{"compound": "V4InC2Sb", "space_group": "P-6m2", "system": "(11-20) surface, 7.7 Å film", "method": "HISS", "remark": "doubtful: it includes the strain energy of another functional's geometry", "surface energy [J/m²]": 1.9}
{"compound": "rhombohedral Al4 C5 Zr2", "space_group": "R-3m", "system": "La replacing Zr (LaZr), 1-in-8 replacement", "method": "AM05", "electronic density of states near the Fermi level (within about 0.4 eV) [states/eV per atom]": 0.216}
{"compound": "orthorhombic Ag2 K2 Se4 Ti1", "space_group": "C222", "method": "SOGGA", "calculated largest spacing between adjacent energy levels near the Fermi level [eV]": 1.326, "calculated gap between the highest occupied and lowest unoccupied levels [eV]": 1.326}
{"compound": "Ag2Al", "space_group": "Cm", "system": "neutral Al-on-Ag antisite (site 4 of 4), 36-atom cell, Al-rich", "method": "OFR2", "remark": "doubtful: it includes the strain energy of another functional's geometry", "E_form [eV]": 0.0}
{"compound": "chalcopyrite AgAlS2", "space_group": "I-42d", "system": "O substituting for S, 1 in 16", "method": "HSE06", "unit-cell edge length a [Å]": 5.744, "c-axis length [Å]": 10.23, "mean dopant-site bond length (CN = 4) [Å]": 2.503, "relative change in volume per atom [%]": -1.177}
{"compound": "Al1 In8", "system": "(100) thin film, thickness: approx. 10 Å", "method": "r2SCAN", "electronic density of states near the Fermi level (within about 0.2 eV) [states/eV per atom]": 0.456}
{"compound": "rhombohedral Al3 In2 N8 Sc3", "space_group": "R3m", "system": "Cd replacing In (CdIn) (site 2 of 2), dopant: Cd, 25%", "method": "PBEsol", "remark": "doubtful", "total magnetization of the cell [μ_B]": 0.421, "highest spin magnetic moment among all atomic sites [μ_B]": 0.304}
{"compound": "tetragonal Ga4 In1 La2 Pt3", "space_group": "P-4m2", "system": "neutral In antisite on the La site (InLa), 30-site supercell", "method": "HSE06", "electronic density of states near the Fermi level (within about 0.4 eV) [states/eV per atom]": 0.415}
{"compound": "rhombohedral barium cyanamide", "method": "HSE06", "calculated largest spacing between adjacent energy levels near the Fermi level [eV]": 3.287, "calculated gap between the highest occupied and lowest unoccupied levels [eV]": 3.287}
{"compound": "tetragonal Ag1 Au5 Ga1", "space_group": "P4/mmm", "system": "Al replacing Ga (AlGa), 1-in-4 replacement", "method": "r2SCAN+SOC", "electronic density of states near the Fermi level (within about 0.4 eV) [states/eV per atom]": 0.281}
{"compound": "trigonal In3 Ni1 Rh2", "space_group": "P-3m1", "system": "(10-10)-oriented surface, 11.6 Å thick film", "method": "r2SCAN", "work function [eV]": 4.3}
{"compound": "Y4Ir2Pd", "space_group": "R-3m", "system": "(10-11) surface, 12.3 Å film", "method": "r2SCAN+D3(BJ)-ATM", "surface energy [J/m²]": 1.6}
{"compound": "tetragonal Ag4 Au4 Pd1", "space_group": "I4/mmm", "system": "(100)-oriented surface, 8.6 Å thick film", "method": "HSE06", "work function [eV]": 4.5}
{"compound": "monoclinic Al3 In2 N6 Sc1", "space_group": "Cm", "system": "Hg replacing Al (HgAl) (site 2 of 3), 1-in-9 replacement", "method": "DD-r2SCANH", "calculated largest spacing between adjacent energy levels near the Fermi level [eV]": 1.391, "calculated gap between the highest occupied and lowest unoccupied levels [eV]": 0.844, "total magnetization of the cell [μ_B]": 1, "highest spin magnetic moment among all atomic sites [μ_B]": 0.382}
{"compound": "Mg6Rh2Pd", "space_group": "P-3m1", "method": "PBEsol", "electronic density of states near the Fermi level (within about 0.4 eV) [states/eV per atom]": 0.344}
{"compound": "monoclinic In2 O7 V2", "space_group": "C2/m", "system": "(110)-oriented surface, 15.4 Å thick film", "method": "PBEsol", "IP [eV]": 5.6}
{"compound": "tetragonal Co1 Rh1", "space_group": "I41/amd", "system": "(110)-oriented surface, 5.1 Å thick film", "method": "r2SCAN", "average nearest-neighbor distance [Å]": 2.495, "film thickness measured between the outermost atomic centers [Å]": 3.628, "separation of the closest pair of atoms [Å]": 2.469}
{"compound": "monoclinic In1 Nb1 O6 Sr2", "space_group": "P21/c", "system": "(010)-oriented surface, 11.5 Å thick film", "method": "HISS", "calculated VBM–CBM gap [eV]": 4.9}
{"compound": "monoclinic Au1 Ba1 S3 Sc1", "space_group": "P21/m", "method": "PBEsol", "formation enthalpy [eV atom⁻¹]": -1.6}
{"compound": "tetragonal Mo1 Rh4", "space_group": "I4/m", "method": "PBEsol", "lowest zone-center optical phonon frequency (negative if imaginary) [cm⁻¹]": 142.4}
{"compound": "rhombohedral As1 Hf1 P1 Zr1", "space_group": "R3m", "system": "(11-20)-oriented surface, 7.3 Å thick film", "method": "r2SCAN", "calculated VBM–CBM gap [eV]": 0.0}
{"compound": "Hf5FeSb2", "space_group": "C2/c", "system": "Mo substituting for Fe, 1 in 4", "method": "r2SCAN", "energy of substitution [eV]": 0.3}
{"compound": "cubic potassium hexachloromanganate(IV)", "space_group": "Fm-3m", "method": "PBEsol", "highest spin magnetic moment among all atomic sites [μ_B]": 2.839, "magnetocrystalline anisotropy K per atom (K > 0 for an easy axis) [meV per atom]": 0.000, "uniaxial magnetocrystalline anisotropy constant K_u (positive for easy axis) [MJ/m³]": 0.000, "μ_orb of the most magnetic element [μ_B]": 0.000}
{"compound": "trigonal Ag1 Cu3 Ti2", "space_group": "P3m1", "method": "PBEsol", "electronic density of states near the Fermi level (within about 0.2 eV) [states/eV per atom]": 0.810}